Computed values

ionizing collision of an electron with a free RuF3(NH2) molecule producing RuF2(NH2) + F⁺ + 2e by ωB97M-V//ωB97X-D3(BJ) (remark: not checked against measurements; a ground state's spin is unsure) -> thermochemical threshold energy at 0 K 20.76 eV
GeSc (Cmcm), at the r2SCAN equilibrium geometry, lattice constants ordered c < a < b by PBEsol -> ballistic conductance per area (across the (111) plane) 0.567 ×10¹⁵ S/m²
[TiO(C2H3O2)2(H2O)2] in aqueous solution, distorted pentagonal bipyramidal, singlet, ligand bound by 4 carboxyl O; ligand, in any protonation state: acetate by B3LYP-D4/C-PCM with no outer waters -> shortest bond length from Ti to the ligand's carboxyl O 2.127 Å, longest bond length from Ti to the ligand's carboxyl O 2.142 Å, bond length from Ti to oxo 1.639 Å, shortest bond length from Ti to water 2.152 Å, longest bond length from Ti to water 2.372 Å
BaIn (Cmcm), at the r2SCAN equilibrium geometry, lattice constants ordered c < a < b by r2SCAN + Boltzmann transport with a constant mean free path (remark: this method missed its lab check; the mean Hall coefficient's sign depends on the scattering that is assumed; the bands' parts of the mean Hall coefficient nearly cancel, so unequal scattering could change even its sign) -> ordinary weak-field Hall coefficient at 295 K (negative if electron-like) (field along a) 7.62 ×10⁻¹⁰ m³/C, ordinary weak-field Hall coefficient at 295 K (negative if electron-like) (field along b) 4.63 ×10⁻¹⁰ m³/C, ordinary weak-field Hall coefficient at 295 K (negative if electron-like) (field along c) -6.03 ×10⁻¹⁰ m³/C, ordinary weak-field Hall coefficient at 295 K (negative if electron-like) (averaged over directions) 2.08 ×10⁻¹⁰ m³/C
Si(100)-(2×1), with one Cl on each dimer atom, reaction Cl* + aniline → NHPh* + HCl, 1.18 nm² cell by r2SCAN+rVV10 -> length of the new N-Si bond in the product 1.72 Å
non-crystalline TiO2 with 4.1 surface OH groups per square nanometer, reaction O-H* + hexyne → O-(hexyne·H)* (hexyne = 3-hexyne), 1.46 nm² periodic slab model by HSE06-D3(BJ)//r2SCAN+rVV10 (remark: r2SCAN+rVV10 missed its lab check on barriers; one patch of a glass that a learned potential made; the saddle may be that of another motion) -> activation barrier (from the adsorbed state) 1.17 eV, transition-state energy (relative to the separated reactants) 0.09 eV
WSe2-MoSe2-WSe2 sandwich structure with AbA-CaC-AbA stacking order, stacking sequence read from the bottom up, capital letters denote anions, lattice-matched by strain by HSE06 on r2SCAN+rVV10 geometries (remark: not checked against measurements) -> valence band maximum relative to the vacuum above (at Γ) -5.416 eV, share of the valence band maximum on layer 1 from the bottom 26 %, share of the valence band maximum on layer 2 from the bottom 48 %, share of the valence band maximum on layer 3 from the bottom 26 %, conduction band minimum relative to the vacuum above (at K) -3.830 eV, share of the conduction band minimum on layer 1 from the bottom 0.00 %
bare TiN(100), reaction Ru(tmm)(CO)3 → Ru(tmm)(CO)2* + CO* (Ru(tmm)(CO)3 = tricarbonyl(trimethylenemethane)ruthenium) at a full inhibitor layer of CF3COOH (bound by CF3COOH → C2O2F3* + ½ H2; 5.6 per nm²), 1.78 nm² cell by optB88-vdW//r2SCAN+rVV10 (remark: not checked against measurements; from a constrained structure, not a true saddle) -> transition-state energy (relative to the separated reactants) 5.37 eV, shift of the transition-state energy by the inhibitor (inhibited less uninhibited surface, each at its best site) 5.94 eV